Computed values

orthorhombic Al3Ir(010) surface (Pnma, #62), 11.5 Å film
functional: HSE06 hybrid DFT
density of states within about 0.2 eV of the Fermi energy: 0.240 states/eV per atom

tetragonal Sn4Ag(101) surface (P4/nbm, #125), 4.4 Å film
functional: DFT-LDA
remark: doubtful
density of states within about 0.2 eV of the Fermi energy: 0.396 states/eV per atom

monoclinic VAgBaTe3(100) surface (P2_1/m, #11), 7.8 Å film
functional: WC
density of states within about 0.2 eV of the Fermi energy: 0.641 states/eV per atom
spin polarization near the Fermi level: 97.15 %
max. atomic spin moment ms: 2.021 μ_B

AlAu5, (10-10) film, about 13 Å thick ({11-20} on the underlying hexagonal axes), with Hg for the outermost Au
functional: GGA-PBEsol
density of states within about 0.2 eV of the Fermi energy: 0.324 states/eV per atom

orthorhombic RhSr2BaO5(010) surface (Immm, #71), 5.9 Å film
functional: r2SCAN meta-GGA
density of states within about 0.2 eV of the Fermi energy: 0.315 states/eV per atom
spin polarization near the Fermi level: -96.02 %
max. atomic spin moment ms: 0.464 μ_B

ScPd2Sn (P63/mmc), (10-10) surface, 3.9 Å film
functional: HSE06 hybrid DFT
density of states within about 0.2 eV of the Fermi energy: 0.417 states/eV per atom

Rh(001) surface, 13.2 Å film
functional: DFT-LDA
density of states within about 0.2 eV of the Fermi energy: 1.445 states/eV per atom

monoclinic RuSrSi2(100) surface (P2_1/m, #11), 9.0 Å film
functional: HSE06 hybrid DFT
density of states within about 0.2 eV of the Fermi energy: 0.264 states/eV per atom

Se (Pm-3m), (111) surface, 16.1 Å film
functional: HSE06 hybrid DFT
remark: doubtful
density of states within about 0.2 eV of the Fermi energy: 0.457 states/eV per atom

TaSn2S6 (C2/m), sheet, 2 layers
functional: r2SCAN meta-GGA
density of states within about 0.2 eV of the Fermi energy: 0.174 states/eV per atom

PdSr2, (001) film, about 10 Å thick
functional: GGA-PBEsol
density of states within about 0.2 eV of the Fermi energy: 0.615 states/eV per atom

Mo2Nb2Zr, (001) film, about 9 Å thick (on the ordered crystal's own axes), with Ta for the outermost Mo
functional: r2SCAN meta-GGA
density of states within about 0.2 eV of the Fermi energy: 1.147 states/eV per atom

KFeAs (P4/nmm), (100) surface, 9.6 Å film
functional: SCAN+rVV10
density of states within about 0.2 eV of the Fermi energy: 0.428 states/eV per atom
spin polarization near the Fermi level: 49.37 %
max. atomic spin moment ms: 2.318 μ_B

tetragonal SnGaMg4(101) surface (P4/mmm, #123), 15.2 Å film
functional: r2SCAN meta-GGA
remark: doubtful
density of states within about 0.2 eV of the Fermi energy: 0.363 states/eV per atom

Sr (Im-3m), (111) surface, 10.8 Å film
functional: WC
density of states within about 0.2 eV of the Fermi energy: 0.679 states/eV per atom

TiRuRhIn (F-43m)
functional: r2SCAN+SOC
density of states within about 0.2 eV of the Fermi energy: 0.137 states/eV per atom

orthorhombic InZn2AgSr(100) surface (Imm2, #44), 8.6 Å film
functional: GGA-PBEsol
density of states within about 0.2 eV of the Fermi energy: 0.601 states/eV per atom

tetragonal SnPd2La2(100) surface (P4/mbm, #127), 15.6 Å film
functional: GGA-PBEsol
density of states within about 0.2 eV of the Fermi energy: 0.618 states/eV per atom

hexagonal GaRuMg2(10-10) surface (P6_3/mmc, #194), 7.5 Å film
functional: HSE06 hybrid DFT
density of states within about 0.2 eV of the Fermi energy: 0.313 states/eV per atom

Pt3AgGa2 (P4/mmm), (110) surface, 4.0 Å film
functional: r2SCAN meta-GGA
density of states within about 0.2 eV of the Fermi energy: 0.300 states/eV per atom

orthorhombic Zn5Pd6Y(010) surface (Cmmm, #65), 6.2 Å film
functional: GGA-PBEsol
density of states within about 0.2 eV of the Fermi energy: 0.433 states/eV per atom

orthorhombic Al2CuAg2(010) surface (Imm2, #44), 3.8 Å film
functional: r2SCAN meta-GGA
remark: doubtful
density of states within about 0.2 eV of the Fermi energy: 0.330 states/eV per atom

orthorhombic In2RhLa(001) surface (Cmcm, #63), 4.0 Å film
functional: r2SCAN meta-GGA
remark: doubtful
density of states within about 0.2 eV of the Fermi energy: 1.478 states/eV per atom

tetragonal MoNb4Ta4(100) surface (I4/mmm, #139), 9.8 Å film
functional: HSE06 hybrid DFT
density of states within about 0.2 eV of the Fermi energy: 0.746 states/eV per atom

trigonal Al4N3P (P3m1, #156)
functional: optB88-vdW
density of states within about 0.2 eV of the Fermi energy: 0.043 states/eV per atom

hexagonal ZnPtSr (P-62m, #189)
functional: HSE06 hybrid DFT
density of states within about 0.2 eV of the Fermi energy: 0.233 states/eV per atom

ZrCl (P-3m1), sheet, 3 layers
functional: r2SCAN+D3(BJ)
density of states within about 0.2 eV of the Fermi energy: 0.541 states/eV per atom

orthorhombic Ni3Ti2(001) surface (Cmcm, #63), 8.5 Å film
functional: r2SCAN meta-GGA
density of states within about 0.2 eV of the Fermi energy: 0.773 states/eV per atom

orthorhombic SnPt4 (Imma, #74)
functional: r2SCAN+SOC
density of states within about 0.2 eV of the Fermi energy: 0.584 states/eV per atom

Rh2Ga2Ge (P-3m1), (10-10) surface, 14.3 Å film
functional: AM05
density of states within about 0.2 eV of the Fermi energy: 0.535 states/eV per atom

rhombohedral Al3Ag2(0001) surface (R-3m, #166), 10.8 Å film
functional: DFT-LDA
density of states within about 0.2 eV of the Fermi energy: 0.413 states/eV per atom

tetragonal SnPd7Ge2(100) surface (I4/mmm, #139), 8.0 Å film
functional: HSE06 hybrid DFT
density of states within about 0.2 eV of the Fermi energy: 0.362 states/eV per atom